Calculated properties

Task: estimate the r²SCAN+U result for La2MgMnO6 in R-3 (evaluated at temperature T = 300 K).
Answer: third-order force as a percentage of the second-order force for classical thermal displacements 13, four-phonon percentage of the total scattering rate of heat-carrying phonons 17 and percentage contribution of tunneling to thermal conductivity 13

Task: estimate the r²SCAN+U result for Ca3Ge3Mo2O12 in Ia-3d (evaluated at temperature T = 300 K).
Answer: third-order force as a percentage of the second-order force for classical thermal displacements 15, four-phonon percentage of the total scattering rate of heat-carrying phonons 4 and percentage contribution of tunneling to thermal conductivity 17

Task: estimate the r²SCAN result for AgP2O6 in Cmcm (evaluated at temperature T = 300 K).
Answer: third-order force as a percentage of the second-order force for classical thermal displacements 14, four-phonon percentage of the total scattering rate of heat-carrying phonons 26 and percentage contribution of tunneling to thermal conductivity 9

Q: What does r²SCAN give for hexagonal InN (evaluated at temperature T = 600 K)?
A: The third-order force as a percentage of the second-order force for classical thermal displacements is 24, the four-phonon percentage of the total scattering rate of heat-carrying phonons is 20 and the percentage contribution of tunneling to thermal conductivity is 0.00.

Task: estimate the r²SCAN result for garnet-type Sr3Y2Ge3O12 (evaluated at temperature T = 300 K).
Answer: third-order force as a percentage of the second-order force for classical thermal displacements 16, four-phonon percentage of the total scattering rate of heat-carrying phonons 4 and percentage contribution of tunneling to thermal conductivity 19